Computed values

r2SCAN run on Ga₃ZnTi₂ (No. 65) finished: formation energy from the elements = -0.5 eV atom⁻¹
r2SCAN run on tetragonal sodium thiophosphate (No. 114) finished: formation energy from the elements = -1.1 eV atom⁻¹
r2SCAN run on Mn2Co2GaGe (Pmc21) finished: formation energy from the elements = -0.2 eV atom⁻¹
HSE06+D3 run on SnHgLi₂Te₄ (No. 121) finished: formation energy from the elements = -0.6 eV atom⁻¹
r2SCAN run on Co₂Fe₃ (No. 166) finished: formation energy from the elements = -0.2 eV atom⁻¹
r²SCAN+rVV10 run on Cd2Ge2Sb3P (C2) finished: formation energy from the elements = 0.0 eV atom⁻¹
r2SCAN run on CuSi₃₅C₃₆ (No. 156) finished: formation energy from the elements = -0.2 eV atom⁻¹
r2SCAN run on Sr3Cu2Ge3 (Cmcm) finished: formation energy from the elements = -0.5 eV atom⁻¹
r2SCAN run on dipotassium tellurate (K₂TeO₄) (No. 139) finished: formation energy from the elements = -1.5 eV atom⁻¹
r2SCAN run on Co₁₂Sc₂P₇ (No. 174) finished: formation energy from the elements = -0.7 eV atom⁻¹
r2SCAN run on NbZr₂C₃ (No. 164) finished: formation energy from the elements = -0.9 eV atom⁻¹
HSE06 run on lithium hafnate (Li₂HfO₃) (No. 65) finished: formation energy from the elements = -2.9 eV atom⁻¹ [measured: Li2HfO3 (monoclinic, C2/c): formation enthalpy = -1774 kJ/mol (298 K)]